DFT results

compound, case, method, remark, "infrared intensity (per cell, field normal to the surface) [km/mol]"
α-cristobalite SiO2(101) surface with 4.9 single silanol groups per nm², "band of the Mo-H stretch of MoH bonded to three Cl and O (one mode per cell) at the reacting site after the step O-MoCl4* + SiH4 → O-MoHCl3* + SiH3Cl (earlier: MoCl5 binds at O-H and loses Cl as HCl), simulation cell of 1.6 nm²", GGA-PBEsol, not checked against measurements; the product may have lower forms, 3.8
"Si(100)-p(2×2) (clean, buckled dimers)", "band of the antisymmetric C-H stretch of CH3 bonded to N (the higher in wavenumber of 2 such; 9 modes per cell) at the reacting site after the step HfCp(NMe2)3 → Hf(C5H5)(NMe2)2* + NMe2*, simulation cell of 1.2 nm²", rev-vdW-DF2, not checked against measurements; the product may have lower forms, 27